Calculated properties

| Crystal | Functional | Remark | d_min(adatom–C) at the lowest-energy adsorption site [angstrom] | Adsorption height at the most stable site, measured from the clean surface's topmost atom [angstrom] | QTAIM (Bader) charge at the minimum-energy site [e] | Hirshfeld spin moment (absolute value) of the adsorbed atom at its global-minimum adsorption site [μB] |
|---|---|---|---|---|---|---|
| a single Ru adatom on Pt(111) with a quarter monolayer of C | r2SCAN+rVV10 | the program warned about an electronic state; the added element's arrangement is assumed | 1.93 | 1.27 | 0.73 | 0.00 |